m-ZrO₂, Co dopant on a Zr site (CoZr), charge +2, spin 5/2, about C1 symmetry, nucleus: O with 1 Co at 1.99 Å and 3 Zr at 2.22 to 2.67 Å, 1.99 Å from the atom with the most spin by DFT-HSE06 (remark: a lower, rearranged state exists; the ground state is unsure) -> principal component of A(¹⁷O) with the smallest absolute value -2.53 MHz, principal component of A(¹⁷O) with the second-largest magnitude -5.36 MHz, oxygen-17 hyperfine interaction tensor eigenvalue farthest from zero -14.0 MHz, core spin-polarisation contribution to A_iso(¹⁷O) 2.53 MHz
monoclinic HfO2 (space group P21/c), Ta on Hf's site next to Zr on Hf's site, charge -1, spin 1, about C1 symmetry, nucleus: O with 3 Hf at 2.12 to 2.24 Å and 1 Ta at 2.20 Å, 2.2 Å from the atom with the most spin by DFT-HSE06 -> principal component of A(¹⁷O) with the smallest absolute value 2.16 MHz, principal component of A(¹⁷O) with the second-largest magnitude -4.27 MHz, oxygen-17 hyperfine interaction tensor eigenvalue farthest from zero 5.22 MHz, core spin-polarisation contribution to A_iso(¹⁷O) 1.06 MHz
Si2N2O (space group Cmc21), Ni on Si's site, charge +1, spin 5/2, about C1 symmetry, nucleus: O with 1 Si at 1.61 Å and 1 Ni at 1.75 Å, 1.75 Å from the atom with the most spin by DFT-HSE06 -> principal component of A(¹⁷O) with the smallest absolute value -10.3 MHz, principal component of A(¹⁷O) with the second-largest magnitude -12.7 MHz, oxygen-17 hyperfine interaction tensor eigenvalue farthest from zero -20.2 MHz, core spin-polarisation contribution to A_iso(¹⁷O) 7.42 MHz
C-type Y₂O₃, Si-vacancy pair (SiY–VO), charge 0, spin 1/2, on the Y site with 6 O at a mean 2.28 Å, about C1 symmetry, nucleus: O with 1 Si at 1.68 Å and 3 Y at 2.41 to 2.48 Å, 1.68 Å from the atom with the most spin by DFT-HSE06 (remark: this charge is never the stable one) -> principal component of A(¹⁷O) with the smallest absolute value 0.18 MHz, principal component of A(¹⁷O) with the second-largest magnitude 1.67 MHz, oxygen-17 hyperfine interaction tensor eigenvalue farthest from zero -21.1 MHz, core spin-polarisation contribution to A_iso(¹⁷O) 4.97 MHz
zincite (ZnO), Rh dopant on a Zn site (RhZn), charge 0, spin 3/2, about C3v symmetry, nucleus: O with 3 Zn at 1.96 Å and 1 Rh at 2.14 Å, 2.14 Å from the atom with the most spin by DFT-HSE06 -> principal component of A(¹⁷O) with the smallest absolute value -15.7 MHz, principal component of A(¹⁷O) with the second-largest magnitude -15.7 MHz, oxygen-17 hyperfine interaction tensor eigenvalue farthest from zero -29.8 MHz, core spin-polarisation contribution to A_iso(¹⁷O) 5.44 MHz
rock-salt MgO, S dopant on an O site (SO), charge +1, spin 1/2, about D2h symmetry, nucleus: O with 6 Mg at 2.11 to 2.18 Å, 2.92 Å from the atom with the most spin, mean of 2 alike by DFT-HSE06 -> principal component of A(¹⁷O) with the smallest absolute value 2.71 MHz, principal component of A(¹⁷O) with the second-largest magnitude 2.79 MHz, oxygen-17 hyperfine interaction tensor eigenvalue farthest from zero -66.1 MHz, core spin-polarisation contribution to A_iso(¹⁷O) 19.5 MHz
α-quartz SiO₂ (space group #154), Cd dopant on a Si site (CdSi), charge +1, spin 3/2, about C1 symmetry, nucleus: O with 2 Si at 1.61 to 1.63 Å, 5.04 Å from the atom with the most spin by DFT-HSE06 (remark: a lower, rearranged state exists) -> principal component of A(¹⁷O) with the smallest absolute value 3.79 MHz, principal component of A(¹⁷O) with the second-largest magnitude 3.83 MHz, oxygen-17 hyperfine interaction tensor eigenvalue farthest from zero -15.5 MHz, core spin-polarisation contribution to A_iso(¹⁷O) 5.29 MHz
rutile TiO2 (space group P42/mnm), Ni on Ti's site, charge -2, spin 1, about D2h symmetry, nucleus: O with 3 Ti at 1.94 to 1.97 Å, 4.53 Å from the atom with the most spin, mean of 2 alike by DFT-HSE06 -> principal component of A(¹⁷O) with the smallest absolute value -0.04 MHz, principal component of A(¹⁷O) with the second-largest magnitude -0.12 MHz, oxygen-17 hyperfine interaction tensor eigenvalue farthest from zero -0.82 MHz, core spin-polarisation contribution to A_iso(¹⁷O) -0.01 MHz
rutile GeO2 (space group P42/mnm), Cd on Ge's site, charge -1, spin 1/2, about D2h symmetry, nucleus: O with 3 Ge at 1.87 to 1.90 Å, 4.46 Å from the atom with the most spin, mean of 8 alike by DFT-HSE06 -> principal component of A(¹⁷O) with the smallest absolute value 0.59 MHz, principal component of A(¹⁷O) with the second-largest magnitude 0.74 MHz, oxygen-17 hyperfine interaction tensor eigenvalue farthest from zero -6.02 MHz, core spin-polarisation contribution to A_iso(¹⁷O) 1.72 MHz
ordered Hf₀.₅Zr₀.₅O₂ (space group #7), Mn dopant on a Hf site (MnHf), polar orthorhombic phase, Hf and Zr in alternate (001) planes, charge -1, spin 2, about C1 symmetry, nucleus: O with 2 Zr at 2.07 to 2.17 Å, 1 Hf at 2.15 Å and 1 Mn at 2.44 Å, 2.44 Å from the atom with the most spin by DFT-HSE06 -> principal component of A(¹⁷O) with the smallest absolute value -4.73 MHz, principal component of A(¹⁷O) with the second-largest magnitude -4.85 MHz, oxygen-17 hyperfine interaction tensor eigenvalue farthest from zero -9.92 MHz, core spin-polarisation contribution to A_iso(¹⁷O) 0.95 MHz
theta-Al₂O₃, Ga-H pair (Ga_Al–Hᵢ), charge 0, spin 1/2, on the Al site with 4 O at a mean 1.77 Å, about C1 symmetry, nucleus: O with 3 Al at 1.77 to 1.88 Å, 2.22 Å from the atom with the most spin by DFT-HSE06 (remark: this charge is never the stable one) -> principal component of A(¹⁷O) with the smallest absolute value -31.8 MHz, principal component of A(¹⁷O) with the second-largest magnitude -31.9 MHz, oxygen-17 hyperfine interaction tensor eigenvalue farthest from zero -52.2 MHz, core spin-polarisation contribution to A_iso(¹⁷O) 4.75 MHz
beta-Ga₂O₃, Ca-Fe pair (CaGa–FeGa), charge +1, spin 3/2, on the Ga site with 6 O at a mean 2.00 Å and the Ga site with 6 O at a mean 2.00 Å, about C1 symmetry, nucleus: O with 1 Fe at 1.83 Å and 2 Ga at 1.90 to 2.02 Å, 1.83 Å from the atom with the most spin by DFT-HSE06 (remark: the ground state is unsure) -> principal component of A(¹⁷O) with the smallest absolute value -6.84 MHz, principal component of A(¹⁷O) with the second-largest magnitude 6.88 MHz, oxygen-17 hyperfine interaction tensor eigenvalue farthest from zero -20.2 MHz, core spin-polarisation contribution to A_iso(¹⁷O) 1.23 MHz
tetragonal TiSrO₃ (space group #140), Co dopant on a Ti site (CoTi), charge +1, spin 1, about C1 symmetry, nucleus: O with 1 Co at 1.86 Å, 1 Ti at 2.11 Å and 3 Sr at 2.65 to 2.75 Å, 1.86 Å from the atom with the most spin by DFT-HSE06 (remark: a lower, rearranged state exists; some of the distortion may be the host's own) -> principal component of A(¹⁷O) with the smallest absolute value -11.8 MHz, principal component of A(¹⁷O) with the second-largest magnitude -17.5 MHz, oxygen-17 hyperfine interaction tensor eigenvalue farthest from zero 20.2 MHz, core spin-polarisation contribution to A_iso(¹⁷O) -9.01 MHz
hexagonal La₂O₃ (space group #164), F-Ge pair (FO–GeLa), charge +1, spin 1/2, on the O site with 6 La at a mean 2.73 Å, about Cs symmetry, nucleus: O with 1 Ge at 1.93 Å and 3 La at 2.50 to 2.58 Å, 1.93 Å from the atom with the most spin, mean of 2 alike by DFT-HSE06 (remark: this charge is never the stable one) -> principal component of A(¹⁷O) with the smallest absolute value -84.3 MHz, principal component of A(¹⁷O) with the second-largest magnitude -84.8 MHz, oxygen-17 hyperfine interaction tensor eigenvalue farthest from zero -146 MHz, core spin-polarisation contribution to A_iso(¹⁷O) 16.0 MHz
tetragonal HfSiO₄ (space group #141), Fe dopant on a Hf site (FeHf), charge -2, spin 2, about D2d symmetry, nucleus: O with 1 Si at 1.60 Å and 1 Hf at 2.03 Å, 2.39 Å from the atom with the most spin, mean of 4 alike by DFT-HSE06 -> principal component of A(¹⁷O) with the smallest absolute value -3.76 MHz, principal component of A(¹⁷O) with the second-largest magnitude -3.93 MHz, oxygen-17 hyperfine interaction tensor eigenvalue farthest from zero -8.26 MHz, core spin-polarisation contribution to A_iso(¹⁷O) 0.67 MHz
zircon (ZrSiO₄), H interstitial (Hᵢ), charge 0, spin 1/2, about C1 symmetry, nucleus: O with 1 H at 0.99 Å, 1 Si at 1.69 Å and 2 Zr at 2.32 to 2.46 Å, 2.32 Å from the atom with the most spin by DFT-HSE06 (remark: this charge is never the stable one) -> principal component of A(¹⁷O) with the smallest absolute value 3.48 MHz, principal component of A(¹⁷O) with the second-largest magnitude 6.22 MHz, oxygen-17 hyperfine interaction tensor eigenvalue farthest from zero 6.50 MHz, core spin-polarisation contribution to A_iso(¹⁷O) -0.02 MHz
monoclinic indium gallium zinc oxide InGaZnO₄ (space group #10), Au dopant on a Ga site (AuGa), Ga and Zn ordered in rows, charge -1, spin 1/2, about Cs symmetry, nucleus: O with 2 Zn at 1.90 Å, 1 Ga at 1.94 Å and 1 Au at 2.35 Å, 2.35 Å from the atom with the most spin by DFT-HSE06 -> principal component of A(¹⁷O) with the smallest absolute value -18.5 MHz, principal component of A(¹⁷O) with the second-largest magnitude -18.8 MHz, oxygen-17 hyperfine interaction tensor eigenvalue farthest from zero -49.5 MHz, core spin-polarisation contribution to A_iso(¹⁷O) 8.18 MHz